Calculated properties

crystal; system; method; remark; result
Si₂H₆ adsorbed on the Si-terminated Mo₃Si(110) surface precovered with 8.9 Si atoms/nm²; simulation cell of 1.35 nm² in the surface plane; optB88-vdW//rev-vdW-DF2; the same calculation in rev-vdW-DF2 missed its lab check on clean surfaces; E_ads (negative if bound) -0.56 eV
O₂ adsorbed on hydroxylated tetragonal SrTiO₃(001), SrO-terminated, with 3.3 OH bridging two Sr and 3.3 lattice OH per nm²; molecular adsorption, coverage 0.83 nm⁻²; r2SCAN+rVV10; "not checked against measurements; the real surface's reconstruction is left out; the surface is metastable, as it has a lower form"; adsorption energy E_ads (negative = exothermic) -0.21 eV